Computed values

formula & space group & functional & result \\
\hline
Pd7B3 & P6_3mc & DFT-r2SCAN & mean Pd Bader volume 14.7 Å3; mean B Bader volume 6.9 Å3 \\
Sn2PtIr & P-3m1 & DFT-r2SCAN & volume 19.9 Å3/atom \\
Na5OI2Br & Immm & r²SCAN+rVV10 shifted to the HSE06 gap & long-wavelength refractive index 1.76; optical dielectric constant 3.08; index of refraction at 589 nm 1.80; long-wavelength birefringence 0.014; optical birefringence at 589 nm 0.015; Vd 25 \\
Ra2NbVO6 & I4/mmm & DFT-HSE06 & calculated lowest direct bandgap 1.92 eV; calculated band-gap energy (incl. SOC) 1.86 eV \\
InLaBa2Se5 & Cmc2_1 & r²SCAN+rVV10 & average electron effective mass 0.27 mₑ \\
ordered Mg0.5Cd0.5Se & R3m & r²SCAN+rVV10 & principal EFG component Vzz at the Mg site 0.083 ×10²¹ V/m²; EFG asymmetry parameter η at the Mg site 0.00; absolute value of eQV_zz/h at the magnesium nucleus 0.399 MHz; maximum magnesium nuclear quadrupole resonance (NQR) frequency 0.120 MHz; principal EFG component Vzz at the Cd site -0.34 ×10²¹ V/m²; EFG asymmetry parameter η at the Cd site 0.00 \\
GaPuO3 & Pnma & r²SCAN+U & shortest Ga–O bond length 1.96 Å; shortest Pu–O bond length 2.37 Å \\
In5Zn2Ti4 & P2/m & DFT-r2SCAN & real permittivity ε′ at 633 nm 2.6; imaginary part of the dielectric constant at a wavelength of 633 nm 20 \\
La4RuIr2 & C2/m & DFT-r2SCAN & bulk modulus 67 GPa \\
Ag2IrBa4 & C2/m & DFT-r2SCAN & Drude plasma frequency 2.31 eV; Fermi-surface rms average of vF 4.07 ×10⁵ m/s; product of electrical resistivity ρ and carrier mean free path λ 39.7 ×10⁻¹⁶ Ω m²; ħω_p,min 1.79 eV; ωp,max 2.65 eV; product of resistivity and electron mean free path along the most favourable axis 33.2 ×10⁻¹⁶ Ω m² \\
Pd9Sc2Sb & P4/mmm & DFT-r2SCAN & imaginary dielectric function ε2 (interband only) at 0.5 eV 60; imaginary dielectric function ε2 (interband only) at 0.75 eV 44; imaginary dielectric function ε2 (interband only) at 1 eV 40; imaginary dielectric function ε2 (interband only) at 1.25 eV 25; imaginary dielectric function ε2 (interband only) at 1.5 eV 24; imaginary dielectric function ε2 (interband only) at 2 eV 28 \\
AuCa & Cmcm & DFT-r2SCAN & enthalpy of formation -0.85 eV/atom \\